Computed values

## RbZn2Cl5 (No. 5)
DFT-HSE06 results
calculated minimum direct band gap: 5.667 eV

## baddeleyite titania
evGW@r2SCAN results
calculated minimum direct band gap: 4.516 eV
measured: TiO2 (anatase, I41/amd): smallest direct gap = 3.5 eV

## Ba2CdF6 (No. 139), with the lattice vectors of Ba2MgF6
DFT-PBEsol results
calculated minimum direct band gap: 5.404 eV

## C16H10ZnN4O2 (No. 2), uniaxially strained by -2.4% along [100]
RS-DDH results
calculated minimum direct band gap: 4.571 eV

## Pd2SeS3 (P21), -2.4% biaxial strain in the (001) plane, other dimensions held
M06-SX results
calculated minimum direct band gap: 2.010 eV

## CaCdPH (No. 186)
GLLB-SC results
calculated minimum direct band gap: 2.729 eV

## As2S2Se (R3m), -0.5% biaxial strain in the (0001) plane
HSE06+D3 results
calculated minimum direct band gap: 1.267 eV
elastic strain energy: 0.508 meV atom⁻¹
mean biaxial stress (tension positive): -0.760 GPa

## Mg2PbZnTe4 (No. 8), with the lattice vectors of Mg2CdZnTe4
DFT-HSE06 results
calculated minimum direct band gap: 1.797 eV

## LaYO2Te (I4mm), -2.4% biaxial strain in the (001) plane, other dimensions held
BLYP results
calculated minimum direct band gap: 2.301 eV

## Ru2As3P (No. 6), +2.4% biaxial strain in (001), no Poisson relaxation
DFT-HSE06 results
calculated minimum direct band gap: 1.415 eV
elastic strain energy: 24.30 meV atom⁻¹
mean biaxial stress (tension positive): 9.839 GPa

## TlOBr (No. 59), with the lattice vectors of TlOCl
DFT-r2SCAN results
calculated minimum direct band gap: 1.143 eV

## Rb2LiAsF6 (No. 225)
r2SCAN+D3(BJ) results
calculated minimum direct band gap: 5.310 eV

## C4H4I2HgN2 (No. 15), with the lattice vectors of C4H4Br2HgN2
GLLB-SC results
calculated minimum direct band gap: 2.082 eV

## Na5HF4 (No. 12)
DFT-PBEsol results
calculated minimum direct band gap: 5.168 eV

## mercury(II) iodide (HgI2) (No. 12), with the lattice vectors of CdI2
r2SCAN+D3(BJ) results
calculated minimum direct band gap: 1.587 eV
measured: unstrained HgI2 (tetragonal (red), P42/nmc): band gap = 2.1 eV (single crystal)

## carbon (C) (No. 12), uniaxially strained by +1% along [100]
DSH results
calculated minimum direct band gap: 6.487 eV
measured: unstrained C (diamond, Fd-3m): smallest direct gap = 7.4 eV (single crystal, 300 K, type IIa, optical)